Simulation summary

Within HSE06+D3(BJ), TiPt₂Se₄Te₂ (space group P3̄m1, no. 164) is found to have a formation energy per atom of -0.70 eV per atom.
ordered CaAuAs₀.₂₅P₀.₇₅ (space group Imm2, no. 44) was studied in DFT (PBEsol), where its formation energy per atom equals -0.92 eV per atom.
Within N12, In₄N₃P (space group Cm, no. 8) is found to have a formation energy per atom of 0.23 eV per atom.
ordered BeZn₁.₅Cd₀.₅SeSTe (space group P1, no. 1) was studied in PET-MAD-S 1.6+D3(BJ) (machine-learned potential), where its formation energy per atom equals -0.76 eV per atom.
Within hybrid DFT (HSE06), BaAgGe (space group P4/nmm, no. 129) is found to have a formation energy per atom of -0.34 eV per atom.
Within r2SCAN-L, Ge₂PtSe₂S₄ (space group Cm, no. 8) (remark: doubtful: it includes the strain energy of another functional's geometry) is found to have a formation energy per atom of -0.33 eV per atom.
Hf₂Zr₂As (space group P3̄m1, no. 164) was studied in hybrid DFT (HSE06), where its formation energy per atom equals -0.35 eV per atom.
Within r2SCAN+D3(BJ)-ATM+SOC, Al6P2As3Sb (space group P-4m2) is found to have a formation energy per atom of -0.56 eV per atom.
CaNi₃In₂ (space group P6/mmm, no. 191) was studied in hybrid DFT (HSE06) (remark: doubtful: it includes the strain energy of another functional's geometry), where its formation energy per atom equals -0.20 eV per atom.
Within DFT-LDA, CsAlTe₂ (space group I4/mcm, no. 140) is found to have a formation energy per atom of -0.81 eV per atom.
Within hybrid DFT (HSE06), Mg2Pd2Zn (space group Immm) is found to have a formation energy per atom of -0.67 eV per atom.
Within DFT-LDA, MoSiGe (space group P3₂12, no. 153) is found to have a formation energy per atom of -0.35 eV per atom.
Within PET-OMat-S (machine-learned potential), ordered Sc₀.₅In₀.₅N (space group P3m1, no. 156) is found to have a formation energy per atom of -0.83 eV per atom.
TiMoPtNi (space group Pmmm) was studied in TM, where its formation energy per atom equals -0.39 eV per atom.
Within r2SCAN-L, Li2SiSe3 (space group Imm2) (remark: doubtful: it includes the strain energy of another functional's geometry) is found to have a formation energy per atom of -0.93 eV per atom.
CsNa₂SbSe₄ (space group I4̄2m, no. 121) was studied in PET-OMat-S (machine-learned potential), where its formation energy per atom equals -0.80 eV per atom.
Within r2SCAN+rVV10, Fr₂MnCdBrCl₅ (space group Cm, no. 8) is found to have a formation energy per atom of -1.89 eV per atom.
Within DFT (PBEsol), RuRh₂Zn (space group P4/mmm, no. 123) is found to have a formation energy per atom of -0.16 eV per atom.
SrNiGeZn₂ (space group Cmcm, no. 63) was studied in hybrid DFT (HSE06), where its formation energy per atom equals -0.31 eV per atom.
RuB (space group P6₃/mmc, no. 194) was studied in SOGGA, where its formation energy per atom equals -0.20 eV per atom.
Within RPA@r2SCAN, Li₃VO₄ (space group I4̄2m, no. 121) is found to have a formation energy per atom of -2.46 eV per atom.
LiLuC₂O₆ (space group R3̄, no. 148) was studied in DFT (r2SCAN), where its formation energy per atom equals -2.30 eV per atom.
LuScGe₂O₇ (space group C2, no. 5) was studied in SCAN (remark: doubtful: it includes the strain energy of another functional's geometry), where its formation energy per atom equals -2.83 eV per atom.
Within GAM, Ta₃TiC₂ (space group P3̄m1, no. 164) is found to have a formation energy per atom of -0.28 eV per atom.
Within AM05, LaNiGa (space group P-6m2) is found to have a formation energy per atom of -0.45 eV per atom.
Within MS-PBEl, Ta2V3Cr (space group R-3m) is found to have a formation energy per atom of -0.12 eV per atom.
Within DFT (PBEsol), SrTiPt₂Al (space group I4̄m2, no. 119) is found to have a formation energy per atom of -0.85 eV per atom.
LiHfNO (space group Pmmn, no. 59) was studied in SCAN (remark: doubtful: it includes the strain energy of another functional's geometry), where its formation energy per atom equals -2.46 eV per atom.
ordered Sn₀.₂Ge₀.₈ (space group C2/m, no. 12) was studied in DFT (PBEsol), where its formation energy per atom equals 0.03 eV per atom.
ordered PtS₀.₅Se₁.₂₅Te₀.₂₅ (space group P3m1, no. 156) was studied in r2SCAN+D3(BJ), where its formation energy per atom equals -0.43 eV per atom.
Within DFT (r2SCAN), thortveitite-type Ca₂As₂O₇ is found to have a formation energy per atom of -2.27 eV per atom.
Mg₂Nb₂S₇ (space group C2/m, no. 12) was studied in PET-OMat-S (machine-learned potential), where its formation energy per atom equals -0.90 eV per atom.